First-principles data

| Crystal | Space group | Method | E_form [eV/atom] |
|---|---|---|---|
| ErRu3O9 | P-3m1 | r2SCAN | -1.58 |